Computed values

With r2SCAN+rVV10, we obtain for a surface Ta atom (bonded to H and 10 Ta, and to O of the adsorbate; level with the adsorbate-free surface's top heavy atom) beside reacted EtOH (split into C2H5O (on Ta) and H (on Ta)) on clean Ta(110) surface (coverage = 0.81/nm2) (remark: other products may be lower) a bond length Ta-H of 2.01 Å, a shortest bond length Ta-Ta of 2.79 Å, a longest bond length Ta-Ta of 3.29 Å and a bond length Ta-O (to the adsorbate) of 2.20 Å.

Calculations on a surface Cu atom (bonded to H and 9 Cu, and to Si of the adsorbate; level with the adsorbate-free surface's top heavy atom; one of 3 alike) beside intact adsorbed Si3H8 on clean Cu(111) surface (coverage = 1.14/nm2) with r2SCAN+rVV10 (remark: partly dissociated, with a bond stretched by over 18%) yield a bond length Cu-H of 1.67 Å, a shortest bond length Cu-Cu of 2.46 Å, a longest bond length Cu-Cu of 2.57 Å and a bond length Cu-Si (to the adsorbate) of 2.35 Å.